Crystal  Symmetry  System  Functional  Remark  Result
Ag₂CuPS₄  I4̄  -  DFT-r2SCAN  -  electron effective mass m* 0.23 m0
ordered Sn₀.₂Ge₀.₈S₀.₆Te₀.₄(112̄0) surface  R3m  6.0 Å thick film  DFT-r2SCAN  -  ionization potential 4.76 eV
Sr₂Zn₅Sn₃  Cmm2  Ca(Sr) (next to 4 Sn and 12 Zn), 1-in-6 replacement  DFT-PBEsol  -  substitution energy 0.24 eV
Hf₄O(110) surface  Fdd2  14.9 Å thick film  DFT-r2SCAN  -  specific surface energy 2.29 J/m²
InGa3Al2As6  P1  neutral As vacancy (site 6 of 6), 24-atom cell, from the pure elements  DFT-PBEsol  -  defect formation energy 3.28 eV
RhAl₃(112̄0) surface  P6₃/mmc  6.4 Å thick film  r2SCAN+D3(BJ)  -  density of electronic states g(E) within roughly 0.2 eV on either side of the Fermi level 0.325 states/eV per atom
Zn₂Ga₂Al₃(100) surface  C2/m  22.8 Å thick film  r2SCAN+SOC  -  specific surface energy 0.78 J/m²
ordered LaSe₀.₅S₁.₅  Pc  -  DFT-HSE06  -  calculated Eg 0.85 eV
Zr₂S₃  P3̄1c  Ta(Zr) (site 2 of 3), 1-in-16 replacement  DFT-r2SCAN  -  substitution energy 2.11 eV
IrAgCu₂Al₄  P3m1  Ir(Al)× (next to 6 Al, 4 Cu and 3 Ir), 32-atom supercell, referenced to the pure elements  DFT-HSE06  doubtful: it includes the strain energy of another functional's geometry  defect formation energy 1.41 eV
TlHfSe2Cl  P21/m  (001) surface, 8.5 Å film  PET-MAD-S 1.6 (machine-learned potential)  -  specific surface energy 0.10 J/m²
In3GaAl4N8  P-4  neutral Ga-on-In antisite (site 2 of 2), 32-atom cell  BEEF-vdW  -  calculated largest gap near EF 1.902 eV; calculated energy separation between the highest filled and lowest empty states 1.902 eV